First-principles data

Task: estimate the LAK on r2SCAN geometries result for a Zn atom (bonded to 4 O; 3.39 Å from the defect) at an O vacancy holding one H (charge -1; as H on metal; the missing O was bonded to 2 In, 1 Ga and 1 Zn; nearest metals Ga at 1.7 Å, Zn at 2.6 Å, In at 2.6 Å, In at 3.0 Å and Zn at 3.4 Å) in amorphous InGaZnO<sub>4</sub> with a low mass density of 4.75 g cm⁻³ (remark: such values missed their lab check; a learned potential made the glass; it may ionize in a larger cell; metals trap two of the electrons, and in HSE06 such forms are almost never as stable as charge +1; includes a lasting rearrangement of the glass).
Answer: ⁶⁷Zn NMR quadrupolar coupling parameter C_Q -30.5 MHz

Q: What does r2SCAN on HSE06 geometries give for P on Si's site next to interstitial F in α-quartz SiO2 (space group P3221) (charge +1, spin 1/2, about C1 symmetry) (remark: HSE06, which gave the structure, may spread the hole too far)?
A: The total spin-up minus spin-down population of the F atoms is 0.01 electrons, the total spin-up minus spin-down population of the O atoms is 1.00 electrons, the total spin-up minus spin-down population of the P atoms is 0.00 electrons and the total spin-up minus spin-down population of the Si atoms is -0.01 electrons.